Calculated properties

α-quartz SiO2 (P3221, No. 154), Si-site C next to interstitial O (C_Si–O_i), charge +1, spin 1/2, about C1 symmetry, nucleus: Si with 4 O at 1.61 Å, 3.2 Å from the atom with the most spin / HSE06 / integrated spin magnetization in the atom's Voronoi volume: 0.000 electrons
β-SiC, C-site N next to a C vacancy (N_C–V_C), 3C polytype, charge 0, spin 1/2, about Cs symmetry, nucleus: Si with 3 C at 1.87 to 1.92 Å and 1 Si at 2.64 Å, with the most spin, mean of 2 alike / HSE06 / integrated spin magnetization in the atom's Voronoi volume: 0.225 electrons / Ns↑ − Ns↓ in the atom's PAW sphere: 0.025 electrons / local p-channel spin population (PAW-sphere projection): 0.086 electrons / d contribution to the site's PAW-sphere spin magnetisation: 0.006 electrons
beta-Si3N4 (P63/m, No. 176), Si vacancy next to O in an interstitial position (V_Si–O_i), charge -3, spin 1/2, about Cs symmetry, nucleus: Si with 4 N at 1.73 to 1.75 Å, 2.86 Å from the atom with the most spin / PBEsol on HSE06 geometries / integrated spin magnetization in the atom's Voronoi volume: 0.003 electrons
diamond cubic Si (Fd-3m), Ag on Si's site, charge -1, spin 1, about C3v symmetry, nucleus: Si with 3 Si at 2.32 Å and 1 Ag at 2.41 Å, 2.41 Å from the atom with the most spin / DD-PBE0 on HSE06 geometries (remark: the ground state is unsure) / integrated spin magnetization in the atom's Voronoi volume: 0.017 electrons